Simulation summary

Formula & Symmetry & Method & Absolute local spin moment on Cr including SOC [Bohr magnetons] & Absolute local spin moment on U including SOC [Bohr magnetons] & Total spin magnetic moment with spin-orbit coupling [μB per formula unit] \\
\hline
Na2Cr2US6 & C2/m & r²SCAN & 2.83 & 1.74 & 7.88 \\